compound, space group, system, functional, remark, result
PdSe2, Pnnm, -, BLYP, -, average DOS within approximately ±0.2 eV of the Fermi level 0.543 states/eV per atom
ZrRuSi, P-62m, -, LDA, -, average DOS within approximately ±0.2 eV of the Fermi level 0.474 states/eV per atom
Ti5RuFe4, P4/mmm, +0.8% uniaxial strain along [110], PBEsol, -, "average DOS within approximately ±0.2 eV of the Fermi level 0.337 states/eV per atom; elastic strain energy 0.516 meV/atom; σ (uniaxial, tension positive) 1.922 GPa"
ZrPdSi, P6_3mc, -, r2SCAN, -, average DOS within approximately ±0.2 eV of the Fermi level 0.252 states/eV per atom; VRH shear modulus G 73.13 GPa; Young's modulus E in the Hill approximation 189.5 GPa; relative energy E_rel (reference: Pnma structure) 130.3 meV/atom; Voigt-Reuss-Hill Poisson ratio ν_VRH 0.296; longitudinal wave velocity of the polycrystalline aggregate 5.874 km/s
ordered GeS1.5Te0.5, -, "freestanding sheet, -0.8% in-plane biaxial strain", HSE06, -, average DOS within approximately ±0.2 eV of the Fermi level 0.175 states/eV per atom
Hf2Te, Cmcm, -, AM05, -, average DOS within approximately ±0.2 eV of the Fermi level 0.633 states/eV per atom
Bi3S4, C2/m, -, r²SCAN+rVV10, -, average DOS within approximately ±0.2 eV of the Fermi level 0.257 states/eV per atom
Cr2NbTe6, P-31m, -, r²SCAN+rVV10, not the ground state, average DOS within approximately ±0.2 eV of the Fermi level 0.302 states/eV per atom; spin polarization near the Fermi level 44.73 %; largest local spin magnetic moment μ_spin 3.158 μB
PbSn2HgSe4, Cmmm, -, MGGAC, -, average DOS within approximately ±0.2 eV of the Fermi level 0.092 states/eV per atom
MnTe5, Cmmm, -, rMS-RPBEl, not the ground state, average DOS within approximately ±0.2 eV of the Fermi level 0.319 states/eV per atom; spin polarization near the Fermi level 11.56 %; largest local spin magnetic moment μ_spin 4.040 μB
Ba2IrZnO6, Fm-3m, -, PBEsol+SOC, doubtful, average DOS within approximately ±0.2 eV of the Fermi level 0.536 states/eV per atom; largest local spin magnetic moment μ_spin 0.719 μB; largest orbital moment magnitude on any atom 0.072 μB
ZrRuCoIn, F-43m, -, vdW-DF2, -, average DOS within approximately ±0.2 eV of the Fermi level 0.181 states/eV per atom; mean magnitude of the group velocity on the Fermi surface 3.344 10⁵ m/s
theta-TaN, P-6m2, +6.75% shear strain between [1-100] and [11-20], PBEsol, -, average DOS within approximately ±0.2 eV of the Fermi level 0.040 states/eV per atom; elastic strain energy 35.91 meV/atom; σ_shear 16.28 GPa
Hf2Ti2MoIr3, I-4m2, "(001) biaxial strain, ε = +1%", LAK, "doubtful: the average over energy may be far from the value at the Fermi level itself, and can even change the other way", average DOS within approximately ±0.2 eV of the Fermi level 0.402 states/eV per atom
NbRuN, P4/nmm, -, HSE06, -, average DOS within approximately ±0.2 eV of the Fermi level 0.286 states/eV per atom; VRH shear modulus G 181.3 GPa; Young's modulus E in the Hill approximation 456.6 GPa; elastic constant C11 582.5 GPa; elastic constant C12 276.2 GPa; elastic constant C13 160.3 GPa
Sn4C2TeSe, P-6m2, pressurized to 9 GPa, LDA, doubtful, average DOS within approximately ±0.2 eV of the Fermi level 0.371 states/eV per atom
V3Ge, Pm-3n, on the lattice of V3Sn, PBEsol, -, average DOS within approximately ±0.2 eV of the Fermi level 1.635 states/eV per atom
AgCuPS4, I-4, -, SCAN+rVV10, -, average DOS within approximately ±0.2 eV of the Fermi level 0.637 states/eV per atom
Eu2AuGe, Fm-3m, -, PBEsol, -, average DOS within approximately ±0.2 eV of the Fermi level 3.242 states/eV per atom; mean magnitude of the group velocity on the Fermi surface 0.797 10⁵ m/s; spin polarization near the Fermi level 87.66 %; largest local spin magnetic moment μ_spin 6.472 μB
W2N, P-31m, -, LDA, -, average DOS within approximately ±0.2 eV of the Fermi level 0.542 states/eV per atom
YTaGe, P4/nmm, -, GAM, "doubtful: the average over energy may be far from the value at the Fermi level itself, and can even change the other way", average DOS within approximately ±0.2 eV of the Fermi level 0.961 states/eV per atom
Lu2SnSe, R-3m, -, r²SCAN-L, -, average DOS within approximately ±0.2 eV of the Fermi level 0.259 states/eV per atom; mean magnitude of the group velocity on the Fermi surface 5.145 10⁵ m/s
HfRuGe, P-6m2, -, PBEsol, -, average DOS within approximately ±0.2 eV of the Fermi level 0.659 states/eV per atom; mean magnitude of the group velocity on the Fermi surface 4.595 10⁵ m/s; VRH shear modulus G 55.50 GPa; Young's modulus E in the Hill approximation 151.7 GPa; elastic constant C11 313.6 GPa; elastic constant C12 231.3 GPa
Hf3S, P6322, -, WC, -, average DOS within approximately ±0.2 eV of the Fermi level 0.537 states/eV per atom
LaY2RhPd2Si3, Amm2, -, PBEsol, -, average DOS within approximately ±0.2 eV of the Fermi level 0.441 states/eV per atom
Cd3Sn2SeTe4, Imm2, same cell size and shape as Pb3Sn2SeTe4, PBEsol, -, average DOS within approximately ±0.2 eV of the Fermi level 0.243 states/eV per atom
LiCa2RuO6, I4/m, [110] axis strained uniaxially by +0.8%, PBEsol, -, "average DOS within approximately ±0.2 eV of the Fermi level 0.455 states/eV per atom; spin polarization near the Fermi level 40.61 %; largest local spin magnetic moment μ_spin 0.375 μB; elastic strain energy 0.264 meV/atom; σ (uniaxial, tension positive) 0.917 GPa"
Nb3TeS5, P31m, -, HSE06+D3(BJ), -, average DOS within approximately ±0.2 eV of the Fermi level 0.430 states/eV per atom
SrBi2NbO6, R3, -, HSE06, -, average DOS within approximately ±0.2 eV of the Fermi level 0.178 states/eV per atom
LaGa2, P6/mmm, [1-100] axis strained uniaxially by +2%, HISS, -, "average DOS within approximately ±0.2 eV of the Fermi level 0.375 states/eV per atom; mean magnitude of the group velocity on the Fermi surface 6.458 10⁵ m/s; elastic strain energy 4.913 meV/atom; σ (uniaxial, tension positive) 3.280 GPa"
Sn2Cd3STe4, C2/m, -, PBEsol, -, average DOS within approximately ±0.2 eV of the Fermi level 0.209 states/eV per atom
anti-CdI2-type Ti2O, P-3m1, +6.75% shear strain between [0001] and [1-100], LDA (VWN), -, average DOS within approximately ±0.2 eV of the Fermi level 0.397 states/eV per atom; mean magnitude of the group velocity on the Fermi surface 3.556 10⁵ m/s